DFT results

Within hybrid DFT (HSE06), the (100) surface of Cu2WO5 (space group C2/m) (ending in 2 O over Cu, from the bulk band edges) is found to have a valence band maximum below the vacuum level of 7.20 eV.
Within hybrid DFT (HSE06), the (001) surface plane of Tl<sub>2</sub>Cu<sub>2</sub>Hf<sub>3</sub>Se<sub>8</sub> (space group C2/m) (terminated by Se over Hf and Se, from the bulk band edges) is found to have a valence band maximum below the vacuum level of 5.69 eV.
The (110) surface plane of Ag<sub>2</sub>SnTeSe<sub>2</sub> (space group Cmc2<sub>1</sub>) (terminated by AgSnTeSe over Ag, from the bulk band edges) was studied in r2SCAN+rVV10, where its valence band maximum below the vacuum level equals 5.28 eV.
Within hybrid DFT (HSE06), the (101) surface plane of yttrium oxyfluoride (YOF) (space group Pnma) (terminated by F over F, from the bulk band edges) is found to have a valence band maximum below the vacuum level of 7.88 eV.